{"formula": "BaSrZrNbO6", "sg": "F-43m, #216", "xc": "PBEsol", "atomic volume [Å^3/atom]": 13.8}
{"formula": "ordered PbSe0.6Te0.4", "sg": "C2/m, #12", "case": "-1.6% biaxial strain in the (0001) plane", "xc": "PBEsol", "atomic volume [Å^3/atom]": 29.9}
{"formula": "V6PbO15", "sg": "Cm, #8", "xc": "PBE+U", "atomic volume [Å^3/atom]": 13.0}
{"formula": "GaAlP2", "sg": "P3m1", "xc": "PET-OMAD-S+D3(BJ) (machine-learned potential)", "atomic volume [Å^3/atom]": 19.8}